Q: What does GGA-PBE give for Y₂GeSiO₇ (Cm)?
A: The average Y-site bond length (6 nearest neighbors) is 2.286 Å.